formula, space group, functional, remark, formation energy [eV/atom]
Sn₂Zr, #181, vdW-DF2, doubtful: it includes the strain energy of another functional's geometry, 0.00
La₅Sb₈Y₃, #166, PET-OMAD-S (machine-learned potential), -, -1.12
N₄Ti₃Y, #194, r²SCAN+SOC, -, -1.86
AgLi₈, #139, hybrid DFT (HSE06), doubtful: it includes the strain energy of another functional's geometry, -0.05
MoCoGaC, P-3m1, DFT (LDA), doubtful: it includes the strain energy of another functional's geometry, -0.16
BaHg₂P₂, #164, DFT-PBEsol, -, -0.44
Hf4TiSSe9, P3m1, SG4, doubtful: it includes the strain energy of another functional's geometry, -1.26
CuPbF6, P-3, SevenNet-0 (machine-learned potential), doubtful: it relaxed to a cell whose proportions differ from the given one's by over 8%, -1.71
Hg₂Se₅SnZn₂, #160, DFT (r2SCAN), -, -0.43
Nb7Ge, Pm-3, DFT-PBEsol, -, -0.17
Se₅Te₃VW₃, #156, PET-OMat-S (machine-learned potential), doubtful: it includes the strain energy of another functional's geometry, -0.23
Hf₅Ir₄Mo, #123, optB88-vdW, -, -0.84
As₂Sb₂Se₃Te₃, #10, HSE06+D3(BJ), doubtful: it includes the strain energy of another functional's geometry, -0.08
Ta₄V₅, #164, DFT-PBEsol, -, 0.04
HfMgTi2As2, I4mm, vdW-DF-C09, -, -0.68
B₂BaF₈, #164, DFT (LDA), doubtful: it includes the strain energy of another functional's geometry, -3.41
Hf₂Ni₃Pt₃, #47, MS0, doubtful: it includes the strain energy of another functional's geometry, -0.87
LaPtSbO6, P-31m, SevenNet-0 (machine-learned potential), -, -1.77
Al₄Co₃Ru, #123, DFT-PBEsol, -, -0.62
MoPt5, P-62m, optB88-vdW, doubtful: it includes the strain energy of another functional's geometry, -0.15
Sr2OSe, P4/nmm, SevenNet-0 (machine-learned potential), -, -2.34
CdK₂P₂Rb₂, #166, BEEF-vdW, -, -0.35
H₆SnZn, #148, RPA@r²SCAN, doubtful: it includes the strain energy of another functional's geometry, 0.42
AuHfZn₄, #191, TPSS, doubtful: it includes the strain energy of another functional's geometry, -0.23